Calculated properties

- TlCo2PaO6 (#63): r2SCAN+U electron mass (along b) 36 m_e
- La5Ru2Ge (#140): r2SCAN meta-GGA interband ε2 (3 eV) 17, interband ε2 (5 eV) 6.2